First-principles data

Q: What does TASK on r²SCAN geometries give for GaAlAs2 (P-4m2) with Zn on 6.25% of the Al sites (6.8×10²⁰ cm⁻³) (ordered alloy, periodic array of neutral dopants, at the undoped r2SCAN lattice, no spin-orbit coupling) (remark: the same calculation in HSE06 missed its lab check)?
A: The computed E$_g$(charged) − E$_g$(neutral) for the undoped host with as many holes in jellium is 0.015 eV, the optical effective mass of the undoped host with the same number of holes in a jellium background is 0.481 m0 and the unscreened plasma energy of the pristine host with as many holes and a uniform compensating background charge is 1.40 eV.

Task: estimate the DFT-r2SCAN result for InP (F-43m) with Ca on 3.12% of the In sites (6.1×10²⁰ cm⁻³) (periodic array of neutral dopants, at the undoped r2SCAN+rVV10 lattice, no spin-orbit coupling) (remark: the same calculation in HSE06 missed its lab check).
Answer: computed E$_g$(charged) − E$_g$(neutral) for the undoped host with as many holes in jellium 0.012 eV, blue shift of the absorption edge of the undoped host at the same hole concentration in jellium 0.336 eV, optical effective mass of the undoped host with the same number of holes in a jellium background 0.515 m0 and unscreened plasma energy of the pristine host with as many holes and a uniform compensating background charge 1.28 eV

Q: What does LAK on r²SCAN geometries give for P-site-doped AlP (F-43m) with 3.8×10²⁰ Se atoms per cm³ (1.56% of that sublattice) (periodic array of neutral dopants, at the undoped r2SCAN lattice, no spin-orbit coupling) (remark: the same calculation in HSE06 missed its lab check)?
A: The computed band gap change of the undoped host at the same electron concentration in a jellium background is -0.001 eV, the optical effective mass of the undoped host with the same number of electrons added in a jellium background is 0.419 m0 and the bare plasma energy of the jellium-doped host at the same electron density is 1.12 eV.

Task: estimate the LAK on r²SCAN geometries result for AlSb (F-43m) with C on 6.25% of the Sb sites (1.1×10²¹ cm⁻³) (periodic array of neutral dopants, at the undoped r2SCAN+rVV10 lattice, no spin-orbit coupling) (remark: the same calculation in HSE06 missed its lab check).
Answer: computed E$_g$(charged) − E$_g$(neutral) for the undoped host with as many holes in jellium 0.028 eV, optical effective mass of the undoped host with the same number of holes in a jellium background 0.449 m0 and unscreened plasma energy of the pristine host with as many holes and a uniform compensating background charge 1.81 eV

Task: estimate the LAK on r²SCAN geometries result for ZnTe (F-43m) with Br on 1.56% of the Te sites (2.8×10²⁰ cm⁻³) (periodic array of neutral dopants, at the undoped r2SCAN+rVV10 lattice, no spin-orbit coupling) (remark: the same calculation in HSE06 missed its lab check).
Answer: computed band gap change of the undoped host at the same electron concentration in a jellium background -0.003 eV

Q: What does DFT-r2SCAN give for GaAlAs2 (P-4m2) with Si on 6.25% of the Ga sites (6.8×10²⁰ cm⁻³) (ordered alloy, periodic array of neutral dopants, at the undoped r2SCAN lattice, no spin-orbit coupling) (remark: the same calculation in HSE06 missed its lab check)?
A: The computed band gap change of the undoped host at the same electron concentration in a jellium background is -0.003 eV.

Task: estimate the LAK on r²SCAN+rVV10 geometries result for HfS$_2$ (P-3m1) with 5.56% of the S sites occupied by Br (1.7×10²¹ cm⁻³) (bulk layered crystal, periodic array of neutral dopants, at the undoped r2SCAN+rVV10 lattice, no spin-orbit coupling) (remark: the same calculation in HSE06 missed its lab check).
Answer: computed band gap change of the undoped host at the same electron concentration in a jellium background 0.033 eV, optical effective mass of the undoped host with the same number of electrons added in a jellium background 0.751 m0 and bare plasma energy of the jellium-doped host at the same electron density 1.74 eV

Q: What does r²SCAN on r²SCAN+rVV10 geometries give for hexagonal 2H-MoTe$_2$ (P63/mmc) with Mo sites 2% occupied by Nb (2.6×10²⁰ dopants/cm³) (bulk layered crystal, periodic array of neutral dopants, at the undoped r2SCAN+rVV10 lattice, no spin-orbit coupling) (remark: the same calculation in HSE06 missed its lab check)?
A: The computed E$_g$(charged) − E$_g$(neutral) for the undoped host with as many holes in jellium is 0.003 eV.